1. HfO2 (space group Pca21), F on O's site next to Sc on Hf's site, charge -1, spin 1/2, on the O site with 3 Hf at a mean 2.10 Å, about C1 symmetry, nucleus: Hf with 7 O at 2.04 to 2.26 Å, 5.93 Å from the atom with the most spin: r²SCAN on HSE06 geometries (remark: this charge is never the stable one; the electron may be partly the host's own) net spin on the atom (in its Voronoi cell) 0.004 electrons
2. zinc blende gallium monoarsenide (space group No. 216), nearest-neighbor $\mathrm{S_{As}}$–$\mathrm{Ga_{As}}$ pair, charge 0, spin 1/2, about C1 symmetry, nucleus: As with 4 Ga at 2.45 to 2.51 Å, 3.95 Å from the atom with the most spin: hybrid DFT (HSE06) (remark: sensitive to the k-mesh) net spin on the atom (in its Voronoi cell) 0.060 electrons, net s spin on the atom (in its PAW sphere) 0.003 electrons, net p spin on the atom (in its PAW sphere) 0.032 electrons, net d spin on the atom (in its PAW sphere) 0.001 electrons
3. corundum (aluminum(III) oxide), nearest-neighbor $\mathrm{V_{O}}$–$\mathrm{Ca_{Al}}$ pair, charge 0, spin 1/2, about C1 symmetry, nucleus: Al with 5 O at 1.83 to 1.96 Å, with the most spin: r²SCAN on HSE06 geometries net spin on the atom (in its Voronoi cell) 0.266 electrons
4. HfSiO4 (space group I41/amd), Mn on Hf's site, charge -1, spin 2, about C2v symmetry, nucleus: Hf with 8 O at 2.01 to 2.28 Å, 3.64 Å from the atom with the most spin, mean of 2 alike: hybrid DFT (HSE06) net spin on the atom (in its Voronoi cell) 0.003 electrons, net d spin on the atom (in its PAW sphere) 0.003 electrons